Relaxed structures from a DFT study of the reaction BCl3 → BCl2* + Cl* (dissociative adsorption) on bare α-Al2O3(0001)

They can include metastable forms and reference structures, such as a clean host or a free molecule. Learned potentials proposed many of the starting structures, and made any amorphous part.

A slab (Al56BCl3O84), relaxed in r2SCAN+rVV10 with the first 35 atoms held:
144
Lattice="12.5758 0 0 -6.2879 10.891 0 0 0 22.5" pbc="T T F"
Al 0.001 0 6
Al 8.085 1.556 6
Al 3.594 3.112 6
Al -0.897 4.668 6
Al 7.187 6.224 6
Al 2.696 7.78 6
Al -1.796 9.335 6
O 11.002 0.59 6.137
O 1.299 1.069 6.137
O 3.871 1.453 6.137
O 6.511 2.146 6.137
O 9.383 2.625 6.137
O -0.621 3.009 6.137
O 2.019 3.702 6.137
O 4.892 4.181 6.137
O 7.464 4.565 6.137
O -2.472 5.258 6.137
O 0.401 5.737 6.137
O 2.972 6.121 6.137
O 5.612 6.814 6.137
O -4.091 7.293 6.137
O -1.519 7.677 6.137
O 1.121 8.369 6.137
O 3.994 8.848 6.137
O 6.565 9.233 6.137
O -3.37 9.925 6.137
O -0.498 10.404 6.137
O 2.074 10.789 6.137
Al 5.391 1.038 7.002
Al 0.899 2.594 7.002
Al 8.984 4.149 7.002
Al 4.492 5.705 7.002
Al 0.001 7.261 7.002
Al -4.491 8.817 7.002
Al 3.594 10.373 7.002
Al 2.699 0.517 7.283
Al 10.779 2.075 7.277
Al 6.287 3.631 7.285
Al 1.8 5.188 7.28
Al -2.697 6.744 7.285
Al 5.389 8.297 7.288
Al 0.897 9.851 7.282
O 4.268 0.06 8.28
O 6.792 0.549 8.276
O 9.594 0.931 8.273
O -0.212 1.618 8.278
O 2.302 2.118 8.28
O 5.1 2.487 8.277
O 7.88 3.177 8.278
O 10.385 3.669 8.285
O 0.619 4.053 8.266
O 3.38 4.728 8.282
O 5.89 5.229 8.281
O 8.693 5.606 8.282
O -1.112 6.292 8.271
O 1.403 6.784 8.281
O 4.203 7.154 8.277
O 6.968 7.844 8.292
O -3.096 8.341 8.291
O -0.291 8.706 8.277
O 2.478 9.399 8.287
O 4.995 9.898 8.289
O -4.78 10.27 8.289
Al 8.08 1.549 9.14
Al 0.003 0.005 9.172
Al 3.605 3.111 9.182
Al -0.892 4.687 9.151
Al 7.18 6.219 9.186
Al 2.698 7.774 9.174
Al -1.798 9.332 9.181
Al 5.377 1.028 9.606
Al 0.937 2.598 9.558
Al 8.977 4.16 9.603
Al 4.489 5.702 9.585
Al -0.007 7.269 9.584
Al -4.5 8.816 9.594
Al 3.588 10.356 9.606
O 6.694 2.056 10.415
O -0.57 3.248 10.41
O -2.286 5.158 10.448
O -0.705 10.276 10.441
O 8.404 0.117 10.507
O 11.148 0.504 10.477
O 1.09 0.991 10.493
O 3.861 1.661 10.475
O 9.213 2.474 10.479
O 2.194 3.59 10.476
O 4.705 4.084 10.484
O 7.462 4.779 10.464
O 0.213 5.655 10.478
O 2.982 6.32 10.485
O 5.772 6.697 10.492
O 8.291 7.199 10.5
O -1.518 7.873 10.489
O 1.291 8.258 10.475
O 3.802 8.731 10.465
O 6.551 9.451 10.492
O -3.221 9.816 10.508
Al 10.859 2.162 11.266
Al 2.69 0.524 11.5
Al 6.283 3.626 11.469
Al 1.791 5.178 11.476
Al -2.709 6.73 11.493
Al 5.362 8.299 11.48
Al 0.889 9.842 11.453
Al 8.006 1.554 11.688
Al -0.922 4.687 11.736
Al 3.592 3.091 11.77
Al 7.192 6.204 11.78
Al 2.686 7.786 11.755
Al -1.799 9.353 11.773
Al 6.232 10.888 11.764
O 6.873 0.432 12.45
O 10.511 3.512 12.479
O -0.505 1.538 12.588
O 2.436 2.004 12.633
O 5.112 2.668 12.622
O 7.692 3.075 12.564
O 0.588 4.233 12.603
O 3.183 4.624 12.624
O 6.057 5.104 12.632
O 8.71 5.748 12.64
O -1.313 6.177 12.644
O 1.564 6.664 12.618
O 4.198 7.367 12.643
O 6.772 7.753 12.625
O -2.928 8.228 12.633
O -0.282 8.912 12.626
O 2.285 9.302 12.627
O 5.085 9.815 12.621
O -4.813 10.489 12.638
Al 0.847 2.57 12.739
Al 4.48 5.7 12.741
Al -4.504 8.827 12.742
O -2.185 10.882 12.658
Al -0.012 7.252 12.755
Al 5.408 1.039 13.023
Al 8.991 4.099 13.012
O 9.22 1.058 13.186
Al 3.56 10.236 13.238
B 8.821 1.344 14.49
Cl 7.019 1.185 15.133
Cl 9.358 3.054 15.168
Cl 3.514 10.806 15.485

A slab (Al56BCl3O84), relaxed in r2SCAN+rVV10 with the first 35 atoms held:
144
Lattice="12.5758 0 0 -6.2879 10.891 0 0 0 22.5" pbc="T T F"
Al 0.001 0 6
Al 8.085 1.556 6
Al 3.594 3.112 6
Al -0.897 4.668 6
Al 7.187 6.224 6
Al 2.696 7.78 6
Al -1.796 9.335 6
O 11.002 0.59 6.137
O 1.299 1.069 6.137
O 3.871 1.453 6.137
O 6.511 2.146 6.137
O 9.383 2.625 6.137
O -0.621 3.009 6.137
O 2.019 3.702 6.137
O 4.892 4.181 6.137
O 7.464 4.565 6.137
O -2.472 5.258 6.137
O 0.401 5.737 6.137
O 2.972 6.121 6.137
O 5.612 6.814 6.137
O -4.091 7.293 6.137
O -1.519 7.677 6.137
O 1.121 8.369 6.137
O 3.994 8.848 6.137
O 6.565 9.233 6.137
O -3.37 9.925 6.137
O -0.498 10.404 6.137
O 2.074 10.789 6.137
Al 5.391 1.038 7.002
Al 0.899 2.594 7.002
Al 8.984 4.149 7.002
Al 4.492 5.705 7.002
Al 0.001 7.261 7.002
Al -4.491 8.817 7.002
Al 3.594 10.373 7.002
Al 2.698 0.519 7.285
Al 10.779 2.074 7.277
Al 6.289 3.632 7.281
Al 1.799 5.187 7.284
Al -2.694 6.742 7.282
Al 5.389 8.295 7.286
Al 0.9 9.852 7.284
O 4.274 0.057 8.289
O 6.781 0.558 8.275
O 9.598 0.927 8.279
O -0.205 1.612 8.276
O 2.299 2.107 8.296
O 5.097 2.487 8.286
O 7.855 3.177 8.262
O 10.383 3.672 8.263
O 0.617 4.047 8.272
O 3.382 4.73 8.278
O 5.89 5.23 8.28
O 8.688 5.607 8.276
O -1.104 6.293 8.268
O 1.408 6.786 8.286
O 4.207 7.155 8.279
O 6.975 7.843 8.288
O -3.088 8.341 8.29
O -0.284 8.714 8.288
O 2.48 9.393 8.28
O 4.996 9.898 8.289
O -4.771 10.275 8.289
Al -0.901 4.672 9.142
Al 0.006 0.001 9.153
Al 8.067 1.555 9.15
Al 3.596 3.118 9.179
Al 7.178 6.221 9.188
Al 2.705 7.776 9.182
Al -1.79 9.332 9.187
Al 5.38 1.033 9.59
Al 0.92 2.599 9.605
Al 8.97 4.178 9.581
Al 4.498 5.7 9.584
Al 0.01 7.261 9.587
Al -4.479 8.803 9.589
Al 3.582 10.363 9.602
O 9.147 2.52 10.382
O -0.606 3.192 10.426
O -2.273 5.164 10.416
O 8.355 0.104 10.456
O 11.212 0.519 10.48
O 3.872 1.65 10.494
O 6.669 2.025 10.485
O 2.219 3.595 10.463
O 4.716 4.087 10.49
O 7.465 4.778 10.466
O 0.235 5.631 10.468
O 2.997 6.32 10.49
O 5.787 6.695 10.485
O 8.31 7.185 10.498
O -1.5 7.878 10.489
O 1.302 8.254 10.495
O 3.812 8.74 10.461
O 6.584 9.441 10.465
O -3.211 9.809 10.506
O -0.686 10.31 10.495
O 1.076 0.996 10.559
Al 10.674 2.121 11.258
Al 2.687 0.529 11.512
Al 6.314 3.626 11.49
Al 1.81 5.171 11.472
Al -2.683 6.698 11.487
Al 5.39 8.284 11.465
Al 0.922 9.852 11.492
Al 8.084 1.542 11.74
Al -0.866 4.645 11.7
Al 6.288 10.852 11.719
Al 3.595 3.104 11.756
Al 7.225 6.189 11.786
Al 2.709 7.795 11.773
Al -1.791 9.321 11.77
O -2.032 3.527 12.395
O 9.656 1.126 12.514
O 5.155 9.792 12.549
O 6.981 0.443 12.637
O 2.462 2.01 12.64
O 5.12 2.686 12.626
O 7.731 3.073 12.61
O 0.628 4.205 12.596
O 3.194 4.621 12.643
O 6.077 5.103 12.637
O 8.743 5.719 12.644
O -1.276 6.151 12.613
O 1.586 6.663 12.624
O 4.228 7.362 12.631
O 6.803 7.738 12.619
O -2.911 8.203 12.636
O -0.264 8.908 12.633
O 2.337 9.328 12.643
O -2.2 10.849 12.643
Al 4.499 5.696 12.729
O -4.801 10.484 12.653
Al 5.397 1.026 12.751
Al 0.006 7.244 12.753
Al -4.481 8.816 12.754
Al 9.056 4.07 13.016
Al 3.622 10.391 13.006
O -0.448 1.6 13.119
Al 1.024 2.68 13.225
B 11.555 1.695 14.389
Cl 10.217 2.991 15.033
Cl 10.89 0.095 15.156
Cl 0.583 2.315 15.453

A slab (Al56BCl3O84), relaxed in r2SCAN+rVV10 with the first 35 atoms held:
144
Lattice="12.5758 0 0 -6.2879 10.891 0 0 0 22.5" pbc="T T F"
Al 0.001 0 6
Al 8.085 1.556 6
Al 3.594 3.112 6
Al -0.897 4.668 6
Al 7.187 6.224 6
Al 2.696 7.78 6
Al -1.796 9.335 6
O 11.002 0.59 6.137
O 1.299 1.069 6.137
O 3.871 1.453 6.137
O 6.511 2.146 6.137
O 9.383 2.625 6.137
O -0.621 3.009 6.137
O 2.019 3.702 6.137
O 4.892 4.181 6.137
O 7.464 4.565 6.137
O -2.472 5.258 6.137
O 0.401 5.737 6.137
O 2.972 6.121 6.137
O 5.612 6.814 6.137
O -4.091 7.293 6.137
O -1.519 7.677 6.137
O 1.121 8.369 6.137
O 3.994 8.848 6.137
O 6.565 9.233 6.137
O -3.37 9.925 6.137
O -0.498 10.404 6.137
O 2.074 10.788 6.137
Al 5.39 1.038 7.002
Al 0.899 2.594 7.002
Al 8.984 4.149 7.002
Al 4.492 5.705 7.002
Al 0.001 7.261 7.002
Al -4.49 8.817 7.002
Al 3.594 10.373 7.002
Al 2.695 0.519 7.283
Al 10.779 2.074 7.284
Al 6.289 3.631 7.284
Al 1.798 5.187 7.284
Al -2.694 6.743 7.284
Al 5.39 8.299 7.284
Al 0.9 9.854 7.284
O 4.276 0.062 8.283
O 6.789 0.561 8.279
O 9.594 0.935 8.28
O -0.212 1.621 8.278
O 2.302 2.118 8.282
O 5.102 2.49 8.281
O 7.871 3.173 8.283
O 10.386 3.673 8.284
O 0.612 4.047 8.283
O 3.378 4.728 8.282
O 5.894 5.228 8.282
O 8.696 5.601 8.282
O -1.113 6.286 8.283
O 1.403 6.785 8.283
O 4.205 7.153 8.278
O 6.972 7.841 8.281
O -3.089 8.341 8.282
O -0.288 8.713 8.283
O 2.479 9.398 8.281
O 4.996 9.896 8.279
O -4.779 10.27 8.281
Al -0.003 0.003 9.173
Al 8.085 1.551 9.174
Al 3.594 3.112 9.177
Al -0.897 4.669 9.178
Al 7.187 6.224 9.176
Al 2.699 7.781 9.175
Al -1.796 9.336 9.178
Al 5.391 1.037 9.581
Al 0.9 2.594 9.58
Al 8.984 4.147 9.581
Al 4.491 5.706 9.581
Al 0.003 7.263 9.583
Al -4.493 8.819 9.582
Al 3.594 10.371 9.601
O 8.369 0.113 10.474
O 11.182 0.485 10.463
O 1.115 0.98 10.479
O 3.884 1.66 10.48
O 6.681 2.031 10.478
O 9.203 2.528 10.481
O -0.607 3.216 10.481
O 2.19 3.587 10.482
O 4.707 4.088 10.479
O 7.477 4.773 10.478
O -2.302 5.143 10.483
O 0.214 5.645 10.481
O 2.985 6.323 10.481
O 5.783 6.7 10.48
O 8.299 7.202 10.479
O -1.506 7.884 10.481
O 1.293 8.257 10.479
O 3.808 8.74 10.46
O 6.575 9.441 10.475
O -3.198 9.812 10.479
O -0.68 10.314 10.484
Al 2.692 0.518 11.476
Al 10.78 2.064 11.467
Al 6.29 3.629 11.47
Al 1.798 5.19 11.478
Al -2.695 6.746 11.477
Al 5.379 8.308 11.473
Al 0.913 9.857 11.48
Al 8.095 1.547 11.754
Al 3.595 3.112 11.76
Al -0.9 4.667 11.76
Al 7.182 6.23 11.757
Al 2.7 7.791 11.754
Al -1.792 9.337 11.759
Al 6.274 10.887 11.751
O 6.973 0.45 12.632
O 9.612 1.132 12.648
O -0.404 1.522 12.617
O 2.476 2.002 12.624
O 5.117 2.697 12.623
O 7.687 3.08 12.603
O -2.023 3.554 12.623
O 0.62 4.252 12.626
O 3.193 4.635 12.624
O 6.068 5.115 12.622
O 8.703 5.816 12.624
O -1.299 6.192 12.624
O 1.579 6.676 12.622
O 4.213 7.368 12.629
O 6.781 7.754 12.622
O -2.916 8.231 12.623
O -0.272 8.923 12.625
O 2.309 9.314 12.613
O 5.148 9.788 12.604
O -4.777 10.478 12.62
O -2.197 10.859 12.623
Al 5.393 1.036 12.736
Al 0.9 2.59 12.726
Al 8.979 4.157 12.737
Al 4.491 5.707 12.741
Al 0.002 7.262 12.746
Al -4.493 8.82 12.749
Al 3.593 10.365 12.972
B 9.887 1.491 15.438
Cl 3.618 10.574 15.414
Cl 8.362 2.291 15.541
Cl -1.197 2.32 15.664

A slab (Al56BCl3O84), relaxed in r2SCAN+rVV10 with the first 35 atoms held:
144
Lattice="12.5758 0 0 -6.2879 10.891 0 0 0 22.5" pbc="T T F"
Al 0.001 0 6
Al 8.085 1.556 6
Al 3.594 3.112 6
Al -0.897 4.668 6
Al 7.187 6.224 6
Al 2.696 7.78 6
Al -1.796 9.335 6
O 11.002 0.59 6.137
O 1.299 1.069 6.137
O 3.871 1.453 6.137
O 6.511 2.146 6.137
O 9.383 2.625 6.137
O -0.621 3.009 6.137
O 2.019 3.702 6.137
O 4.892 4.181 6.137
O 7.464 4.565 6.137
O -2.472 5.258 6.137
O 0.401 5.737 6.137
O 2.972 6.121 6.137
O 5.612 6.814 6.137
O -4.091 7.293 6.137
O -1.519 7.677 6.137
O 1.121 8.369 6.137
O 3.994 8.848 6.137
O 6.565 9.233 6.137
O -3.37 9.925 6.137
O -0.498 10.404 6.137
O 2.074 10.789 6.137
Al 5.391 1.038 7.002
Al 0.899 2.594 7.002
Al 8.984 4.149 7.002
Al 4.492 5.705 7.002
Al 0.001 7.261 7.002
Al -4.491 8.817 7.002
Al 3.594 10.373 7.002
Al 2.696 0.517 7.281
Al 10.781 2.074 7.277
Al 6.286 3.634 7.284
Al 1.8 5.189 7.28
Al -2.697 6.744 7.285
Al 5.389 8.298 7.288
Al 0.898 9.849 7.284
O 4.275 0.058 8.286
O 6.79 0.55 8.282
O 9.59 0.931 8.275
O -0.211 1.621 8.272
O 2.308 2.119 8.277
O 5.103 2.484 8.279
O 7.876 3.172 8.287
O 10.382 3.67 8.288
O 0.621 4.054 8.264
O 3.38 4.728 8.278
O 5.891 5.226 8.278
O 8.693 5.601 8.283
O -1.114 6.295 8.275
O 1.4 6.789 8.28
O 4.202 7.152 8.273
O 6.97 7.84 8.286
O -3.094 8.338 8.286
O -0.293 8.715 8.286
O 2.472 9.406 8.291
O 4.994 9.898 8.28
O -4.778 10.267 8.279
Al 8.084 1.544 9.134
Al 0.005 0 9.166
Al 3.605 3.118 9.178
Al -0.887 4.691 9.153
Al 7.176 6.22 9.183
Al 2.698 7.776 9.175
Al -1.803 9.33 9.186
Al 5.37 1.023 9.586
Al 0.938 2.595 9.56
Al 8.977 4.163 9.602
Al 4.485 5.709 9.59
Al 0 7.276 9.595
Al -4.503 8.81 9.593
Al 3.586 10.35 9.622
O 11.153 0.502 10.45
O 6.671 2.038 10.442
O -0.574 3.259 10.4
O 3.803 8.721 10.445
O 8.392 0.136 10.536
O 1.098 0.978 10.463
O 3.867 1.656 10.481
O 9.214 2.468 10.488
O 2.197 3.593 10.473
O 4.704 4.083 10.476
O 7.458 4.771 10.464
O -2.289 5.148 10.466
O 0.21 5.654 10.48
O 2.972 6.321 10.476
O 5.778 6.696 10.484
O 8.294 7.189 10.489
O -1.518 7.882 10.492
O 1.289 8.269 10.482
O 6.552 9.445 10.475
O -3.211 9.81 10.485
O -0.683 10.313 10.498
Al 10.88 2.151 11.235
Al 2.661 0.513 11.475
Al 6.279 3.645 11.466
Al 1.79 5.189 11.475
Al -2.715 6.727 11.496
Al 5.359 8.306 11.48
Al 0.926 9.845 11.526
Al 7.98 1.564 11.671
Al -0.922 4.679 11.747
Al 2.686 7.798 11.75
Al 3.578 3.106 11.761
Al 7.187 6.212 11.772
Al -1.806 9.329 11.767
Al 6.21 10.868 11.76
O -0.475 1.553 12.519
O 10.508 3.48 12.515
O 6.965 0.466 12.633
O 2.439 2.002 12.623
O 5.11 2.682 12.613
O 7.708 3.058 12.555
O 0.59 4.229 12.608
O 3.185 4.632 12.626
O 6.055 5.105 12.633
O 8.704 5.749 12.631
O -1.31 6.179 12.647
O 1.563 6.67 12.615
O 4.197 7.364 12.627
O 6.773 7.746 12.623
O -2.944 8.224 12.63
O -0.286 8.917 12.645
O 2.324 9.327 12.604
O 5.081 9.794 12.595
O -4.821 10.485 12.622
O -2.222 10.854 12.634
Al 5.37 1.023 12.793
Al 0.858 2.571 12.797
Al 4.479 5.707 12.797
Al -0.008 7.256 12.8
Al -4.517 8.828 12.791
Al 8.977 4.107 13.013
Al 3.63 9.983 13.527
O 9.611 0.931 13.641
B 10.106 1.719 14.559
Cl 9.147 3.236 15.186
Cl 11.561 1.523 15.527
Cl 3.653 9.289 15.542

A slab (Al56BCl3O84), relaxed in r2SCAN+rVV10 with the first 35 atoms held:
144
Lattice="12.5758 0 0 -6.2879 10.891 0 0 0 22.5" pbc="T T F"
Al 0.001 0 6
Al 8.085 1.556 6
Al 3.594 3.112 6
Al -0.897 4.668 6
Al 7.187 6.224 6
Al 2.696 7.78 6
Al -1.796 9.335 6
O 11.002 0.59 6.137
O 1.299 1.069 6.137
O 3.871 1.453 6.137
O 6.511 2.146 6.137
O 9.383 2.625 6.137
O -0.621 3.009 6.137
O 2.019 3.702 6.137
O 4.892 4.181 6.137
O 7.464 4.565 6.137
O -2.472 5.258 6.137
O 0.401 5.737 6.137
O 2.972 6.121 6.137
O 5.612 6.814 6.137
O -4.091 7.293 6.137
O -1.519 7.677 6.137
O 1.121 8.369 6.137
O 3.994 8.848 6.137
O 6.565 9.233 6.137
O -3.37 9.925 6.137
O -0.498 10.404 6.137
O 2.074 10.789 6.137
Al 5.391 1.038 7.002
Al 0.899 2.594 7.002
Al 8.984 4.149 7.002
Al 4.492 5.705 7.002
Al 0.001 7.261 7.002
Al -4.491 8.817 7.002
Al 3.594 10.373 7.002
Al 2.695 0.52 7.282
Al 10.784 2.075 7.28
Al 6.285 3.633 7.285
Al 1.799 5.185 7.281
Al -2.696 6.743 7.283
Al 5.391 8.298 7.285
Al 0.897 9.851 7.285
O 4.278 0.059 8.284
O 6.794 0.551 8.29
O 9.586 0.93 8.287
O -0.217 1.616 8.268
O 2.308 2.115 8.276
O 5.106 2.485 8.283
O 7.873 3.172 8.292
O 10.375 3.67 8.282
O 0.619 4.055 8.259
O 3.386 4.734 8.273
O 5.895 5.227 8.279
O 8.692 5.6 8.281
O -1.114 6.293 8.274
O 1.401 6.79 8.281
O 4.204 7.158 8.279
O 6.969 7.838 8.283
O -3.092 8.336 8.284
O -0.291 8.716 8.286
O 2.473 9.405 8.296
O 4.99 9.897 8.284
O -4.776 10.261 8.271
Al 0.01 0 9.16
Al 8.081 1.551 9.153
Al 3.599 3.12 9.184
Al -0.887 4.682 9.153
Al 7.182 6.22 9.177
Al 2.697 7.776 9.173
Al -1.805 9.331 9.183
Al 5.369 1.031 9.587
Al 0.938 2.596 9.591
Al 8.984 4.156 9.593
Al 4.482 5.7 9.584
Al -0.002 7.267 9.588
Al -4.498 8.816 9.587
Al 3.589 10.36 9.608
O 1.092 0.954 10.438
O -0.592 3.26 10.377
O 2.219 3.605 10.437
O 11.145 0.496 10.472
O 3.873 1.654 10.484
O 6.68 2.03 10.464
O 9.214 2.476 10.506
O 4.709 4.089 10.476
O 7.469 4.764 10.478
O -2.298 5.148 10.465
O 0.21 5.655 10.474
O 2.977 6.323 10.483
O 5.776 6.694 10.481
O 8.291 7.191 10.483
O -1.515 7.882 10.485
O 1.288 8.266 10.486
O 3.798 8.738 10.473
O 6.557 9.44 10.466
O -3.21 9.81 10.484
O -0.685 10.313 10.495
O 8.399 0.114 10.564
Al 10.911 2.154 11.279
Al 5.383 8.299 11.448
Al 2.647 0.545 11.496
Al 6.259 3.64 11.471
Al 1.771 5.14 11.493
Al -2.702 6.728 11.477
Al 0.886 9.84 11.502
Al -0.021 0.035 11.747
Al 8.014 1.563 11.708
Al -0.883 4.659 11.749
Al 2.675 7.752 11.742
Al 3.53 3.095 11.778
Al 7.183 6.217 11.763
Al -1.821 9.334 11.764
O -0.459 1.563 12.548
O 10.521 3.505 12.516
O 6.944 0.459 12.641
O 2.374 2.014 12.586
O 5.091 2.693 12.614
O 7.688 3.065 12.6
O 0.609 4.177 12.567
O 3.184 4.637 12.626
O 6.057 5.113 12.629
O 8.698 5.786 12.635
O -1.315 6.165 12.633
O 1.555 6.654 12.621
O 4.2 7.378 12.638
O 6.773 7.748 12.617
O -2.936 8.216 12.624
O -0.296 8.907 12.634
O 5.155 9.79 12.59
O -4.807 10.476 12.621
O -2.229 10.853 12.635
O 2.271 9.27 12.654
Al 5.35 1.034 12.771
Al 4.478 5.708 12.753
Al -0.02 7.242 12.773
Al -4.508 8.823 12.76
Al 8.982 4.137 12.856
O 9.469 1.045 13.104
Al 3.616 10.149 13.124
Al 0.839 2.572 13.227
B 9.651 1.397 14.373
Cl 9.334 2.9 15.21
Cl 0.64 2.492 15.368
Cl 3.86 10.865 15.403

A slab (Al56BCl3O84), relaxed in r2SCAN+rVV10 with the first 35 atoms held:
144
Lattice="12.5758 0 0 -6.2879 10.891 0 0 0 22.5" pbc="T T F"
Al 0.001 0 6
Al 8.085 1.556 6
Al 3.594 3.112 6
Al -0.897 4.668 6
Al 7.187 6.224 6
Al 2.696 7.78 6
Al -1.796 9.335 6
O 11.002 0.59 6.137
O 1.299 1.069 6.137
O 3.871 1.453 6.137
O 6.511 2.146 6.137
O 9.383 2.625 6.137
O -0.621 3.009 6.137
O 2.019 3.702 6.137
O 4.892 4.181 6.137
O 7.464 4.565 6.137
O -2.472 5.258 6.137
O 0.401 5.737 6.137
O 2.972 6.121 6.137
O 5.612 6.814 6.137
O -4.091 7.293 6.137
O -1.519 7.677 6.137
O 1.121 8.369 6.137
O 3.994 8.848 6.137
O 6.565 9.233 6.137
O -3.37 9.925 6.137
O -0.498 10.404 6.137
O 2.074 10.789 6.137
Al 5.391 1.038 7.002
Al 0.899 2.594 7.002
Al 8.984 4.149 7.002
Al 4.492 5.705 7.002
Al 0.001 7.261 7.002
Al -4.491 8.817 7.002
Al 3.594 10.373 7.002
Al 2.696 0.517 7.281
Al 10.782 2.074 7.277
Al 6.286 3.633 7.284
Al 1.801 5.189 7.28
Al -2.697 6.744 7.285
Al 5.389 8.298 7.289
Al 0.898 9.849 7.284
O 4.274 0.059 8.284
O 6.791 0.55 8.283
O 9.591 0.931 8.274
O -0.209 1.62 8.272
O 2.308 2.118 8.279
O 5.103 2.484 8.279
O 7.877 3.173 8.285
O 10.382 3.668 8.287
O 0.621 4.054 8.263
O 3.381 4.728 8.279
O 5.892 5.225 8.28
O 8.691 5.6 8.283
O -1.113 6.295 8.272
O 1.401 6.789 8.28
O 4.203 7.151 8.274
O 6.969 7.841 8.288
O -3.095 8.338 8.286
O -0.293 8.714 8.284
O 2.473 9.405 8.29
O 4.993 9.899 8.283
O -4.779 10.27 8.282
Al 8.086 1.546 9.129
Al 0.003 0.003 9.171
Al 3.606 3.117 9.179
Al -0.888 4.69 9.15
Al 7.177 6.219 9.185
Al 2.698 7.776 9.175
Al -1.804 9.331 9.184
Al 5.372 1.023 9.589
Al 0.938 2.597 9.557
Al 8.98 4.162 9.603
Al 4.486 5.707 9.591
Al -0.002 7.275 9.592
Al -4.507 8.811 9.594
Al 3.589 10.352 9.623
O 6.675 2.046 10.439
O -0.569 3.253 10.401
O 3.799 8.721 10.446
O 8.394 0.128 10.532
O 11.154 0.512 10.454
O 1.092 0.987 10.477
O 3.868 1.655 10.483
O 9.21 2.466 10.487
O 2.199 3.592 10.472
O 4.707 4.081 10.48
O 7.463 4.764 10.473
O -2.285 5.156 10.451
O 0.212 5.654 10.475
O 2.973 6.32 10.476
O 5.778 6.693 10.487
O 8.29 7.187 10.489
O -1.52 7.88 10.49
O 1.287 8.266 10.483
O 6.549 9.449 10.477
O -3.216 9.811 10.486
O -0.69 10.304 10.487
Al 10.877 2.157 11.257
Al 2.659 0.512 11.478
Al 6.282 3.64 11.474
Al 1.793 5.187 11.474
Al -2.715 6.725 11.492
Al 5.355 8.31 11.48
Al 0.92 9.838 11.518
Al 7.982 1.556 11.657
Al -0.917 4.686 11.736
Al 3.581 3.104 11.762
Al 7.188 6.211 11.776
Al 2.686 7.793 11.753
Al -1.81 9.327 11.764
Al 6.203 10.876 11.769
O 10.515 3.5 12.478
O 6.936 0.46 12.587
O -0.493 1.543 12.569
O 2.439 2.002 12.622
O 5.112 2.68 12.62
O 7.721 3.035 12.593
O 0.594 4.23 12.6
O 3.189 4.631 12.625
O 6.06 5.1 12.637
O 8.707 5.745 12.631
O -1.31 6.181 12.642
O 1.563 6.666 12.616
O 4.198 7.362 12.629
O 6.769 7.748 12.624
O -2.948 8.222 12.628
O -0.292 8.915 12.643
O 2.309 9.309 12.621
O 5.057 9.807 12.577
O -4.826 10.484 12.625
O -2.229 10.849 12.638
Al 5.357 1.021 12.82
Al 0.852 2.568 12.762
Al 4.484 5.705 12.795
Al -0.008 7.256 12.794
Al -4.52 8.828 12.792
Al 9.003 4.105 13.014
Al 3.616 10.007 13.516
O 9.415 0.922 13.609
B 8.792 1.491 14.612
Cl 9.253 3.238 15.194
Cl 3.886 9.425 15.548
Cl 7.526 0.847 15.636
